First-principles data

DFT (PBEsol) predicts that wurtzite AlN with Y on 8.33% of the cation sites ((0001) film at +1% biaxial strain, one quasi-random Al44Y4N48 cell, uniform polarization reversal through the layered hexagonal structure) (remark: not checked against measurements) has a ferroelectric switching barrier of 296.8 meV per formula unit and an energy of the switched state relative to the initial state, with the dopant sites unchanged of 0.4 meV per formula unit.

ωB97X-D3(BJ) predicts that the gas-phase protolysis Ru(CH2CHCH2)2(cod) + N2H4 → Ru(CH2CHCH2)(NH2NH)(cod) + CH3CHCH2 (cod: 1,5-cyclooctadiene) has a r(Ru–N) for the bond formed in the first product of 2.07 angstrom, a Mayer bond index for the Ru-N bond formed in the first product of 1.29, a q$_{Hirshfeld}$(Ru) in product 1 of 0.41 e, a distance between the newly bonded H and C atoms in the second product of 1.10 angstrom and a BO_Mayer(H–C) of the new bond in product 2 of 0.96.